{"compound": "monoclinic ZrO2", "space_group": "P21/c", "system": "La on Zr's site next to Nb on Zr's site, charge -1, spin 1/2, about C1 symmetry", "method": "HSE06", "integrated spin density summed over all La sites [electrons]": 0.00, "integrated spin density summed over all Nb sites [electrons]": 0.75, "integrated spin density summed over all O sites [electrons]": 0.20, "integrated spin density summed over all Zr sites [electrons]": 0.05}